[r2SCAN+rVV10] bare Ru(0001), (dimethylamino)dimethyl(octyl)silane adsorbed, 1.57 nm² cell (remark: crowded by its periodic images): Δμ per cell on adsorption (positive for positive end outward) = 1.25 e Å, adsorbate-induced work function shift = -1.45 eV, ZPE correction to the adsorption energy = -0.12 eV, harmonic adsorption entropy at 250 °C and 1 bar = -260 J/(mol K)
[scalar-relativistic r2SCAN] isolated system of one neutral argon atom and one neutral osmium atom, lowest-energy state found, separate α and β spatial orbitals: ⟨S²⟩ at 0.3 Å = 0.00, ⟨S²⟩ at 0.35 Å = 0.00, ⟨S²⟩ at 0.4 Å = 0.00, ⟨S²⟩ at 0.45 Å = 0.00, ⟨S²⟩ at 0.5 Å = 0.00, ⟨S²⟩ at 0.6 Å = 0.00
[r2SCAN+rVV10] fluorinated m-ZrO2(-111) with 18.0 F/nm², top Zr atom (originally bonded to already come out onto the surface, 6.4 Å from its site, and has 6 F) carrying 3 C2H5 (the surface has 3 F fewer), reconstructed surface, 1.33 nm² cell (remark: includes a rearrangement of the surface; the surface has many rebuilt forms, and lower ones may exist; the surface is metastable, as it has a lower form): Bader atomic charge of Zr = 2.29 e, overall QTAIM (Bader) charge of the ligands = -1.40 e, displacement of the Zr atom away from the surface = -0.33 Å, shortest Zr–surface bond length = 2.19 Å, N_b(Zr–surface), remaining = 2
[rev-vdW-DF2] HI on the TiN(111) surface passivated by a complete layer of NH where the next N layer would be, coverage 1.08 per nm², reacted: split into I (unbound) and H (on N), 1 I-H bond opened (remark: not checked against measurements; an idealized termination; other products may be lower): reactive adsorption energy from the gas (negative if exothermic) = -1.03 eV
[r2SCAN+rVV10] TiBr4 adsorbed on bare RuAl(110), coverage 1.00 per nm², intact (remark: partly dissociated, with a bond stretched by over 18%; at best metastable, as a reacted form is lower in r2SCAN+rVV10): shortest bond from adsorbate Br to surface Ru = 2.61 Å, shortest bond from adsorbate Ti to surface Ru = 2.11 Å, largest Δd(Br-Ti) on adsorption = 0.442 Å
[HSE06 on r2SCAN geometries] additional Ru atom dissolved in a-SiC:H (42% H), charge q = +1, E_F − E_VBM = E_g/2, mean of the per-cell minimum-energy sites (remark: not checked against measurements; the glass is a bond-switching model): E_sol (ref. free Ru atom) = -3.10 eV
[LAK on r2SCAN geometries] a-InGaZnO4 model prepared by cooling at 270 K/ps, O atom (bonded to 2 In and 1 Zn; 3.43 Å from the defect) at interstitial H (charge -1; as a hydroxyl; nearest metals In at 2.6 Å, In at 2.7 Å, Ga at 2.8 Å, In at 2.8 Å and In at 3.0 Å) (remark: such values missed their lab check; a learned potential made the glass; metals trap two of the electrons, and in HSE06 such forms are almost never as stable as charge +1; includes a lasting rearrangement of the glass): NQCC C_Q for ¹⁷O = 4.44 MHz
[RPBE on rescaled r2SCAN geometries] Ti [P63/mmc], B migration by the interstitial mechanism (remark: the same calculation in r2SCAN missed its lab check on diffusivities): migration barrier for 3D diffusion without ZPE correction = 1.39 eV, migration energy E_m for three-dimensional diffusion including r2SCAN ZPE = 1.35 eV
[r²SCAN] GaN, N-site Sb (Sb_N), spin state with total moment 1 μB for defect charge +3 and 2 μB for defect charge +2 (remark: the spin is unsure; one charge would lose its carrier to a band; this method missed its lab check): charge-state transition level (3+/2+) referenced to the VBM = -0.46 eV, charge-state transition level (3+/2+) under the CBM = 2.82 eV
[rev-vdW-DF2//r2SCAN+rVV10] HCl-dosed hydroxylated m-HfO2(001), 7.6 bridging OH/nm² before dosing and 5.7 HCl/nm² adsorbed, simulation cell with a 1.05 nm² cross-section parallel to the surface (remark: a rebuilt layer, which a real surface needn't reach): vacuum-level shift ΔE_vac from the unmodified surface, with the slab-interior potential as reference = 1.69 eV
[LC-ωPBE-D3(BJ)/SMD//B3LYP-D4] the aqueous oxidation of the Ge-Si bond of GeH(SiH3)F-SiH3 (a cluster model of SiGe) by H2O2, 3 further explicit waters, etchant at 1 mol/L, an alternative to the lowest path found, multistep oxidation (remark: this method missed its lab check; ωB97M-V's barriers for Ge and SiGe are far above those from measured etch rates): Gibbs energy of activation at 25 °C taken as the largest increase from the reactants or any preceding minimum = 121.0 kJ mol⁻¹
[PBEsol on r2SCAN+rVV10 geometries] polar o-phase (Pca21) Hf0.5Zr0.5O2 (001) film with 6 layers of metal ions and vacuum on both sides, polar axis c, Hf and Zr in alternate planes, 1×2 cell, with 2 × (OH⁻ added on the positive face and H⁺ added on the negative face), doped with 1 Ti for Hf per 53 Å² cell, dopants in the outermost cation layer at the polarization's negative face (remark: not checked against measurements; sensitive to the arrangement of H): change in vacuum-level offset upon doping (positive-polarization face minus negative-polarization face) = -1.26 eV